Calculated properties

CrFe<sub>3</sub> [R-3m, #166] by BLYP (remark: doubtful) => average DOS within approximately ±0.2 eV of the Fermi level 1.018 states/eV per atom, mean magnitude of the group velocity on the Fermi surface 2.963 10⁵ m/s, near-E<sub>F</sub> spin polarization 23.66 %, largest on-site spin moment 2.208 Bohr magnetons
Cu<sub>2</sub>Mo [I4/mmm, #139] by SG4 => average DOS within approximately ±0.2 eV of the Fermi level 0.634 states/eV per atom, mean magnitude of the group velocity on the Fermi surface 5.292 10⁵ m/s, arithmetic mean of the Voigt and Reuss shear moduli 71.27 GPa, isotropic Young's modulus in the Voigt–Reuss–Hill (VRH) scheme 191.4 GPa, elastic constant C<sub>11</sub> 305.8 GPa, elastic constant C<sub>12</sub> 141.7 GPa
Au<sub>2</sub>BaMg<sub>2</sub> [I4/mmm, #139] by PBEsol+D3(BJ) => average DOS within approximately ±0.2 eV of the Fermi level 0.483 states/eV per atom
PtCu5Al4 [P3m1], -2.4% biaxial strain in the (0001) plane by BLYP => average DOS within approximately ±0.2 eV of the Fermi level 0.293 states/eV per atom
InSc<sub>2</sub>Zn<sub>5</sub> [Amm2, #38] by GGA-PBEsol => average DOS within approximately ±0.2 eV of the Fermi level 0.467 states/eV per atom
Co<sub>3</sub>Ni<sub>4</sub> [I4/mmm, #139], 6 GPa by MS-B86bl => average DOS within approximately ±0.2 eV of the Fermi level 0.841 states/eV per atom, near-E<sub>F</sub> spin polarization -67.38 %, largest on-site spin moment 1.810 Bohr magnetons
FeIr<sub>2</sub>Mo [P4/mmm, #123] by DFT-LDA => average DOS within approximately ±0.2 eV of the Fermi level 0.756 states/eV per atom, mean magnitude of the group velocity on the Fermi surface 4.114 10⁵ m/s
STeV [P2/m, #10] by rVV10 => average DOS within approximately ±0.2 eV of the Fermi level 0.584 states/eV per atom, near-E<sub>F</sub> spin polarization 0.16 %, arithmetic mean of the Voigt and Reuss shear moduli 21.40 GPa, isotropic Young's modulus in the Voigt–Reuss–Hill (VRH) scheme 54.27 GPa, largest on-site spin moment 1.063 Bohr magnetons, ν<sub>H</sub> 0.268